Computed values

Crystal; Space group; Functional; Lowest optical phonon at the zone centre (negative if imaginary) [cm⁻¹]; Mean lattice thermal conductivity at 300 K [W/(m K)]; Mean lattice thermal conductivity at 300 K with a single isotope of each element [W/(m K)]
InAl2SbAs2; Cm, no. 8; PET-OMat-S (machine-learned potential); 59.47; 16.31; 16.40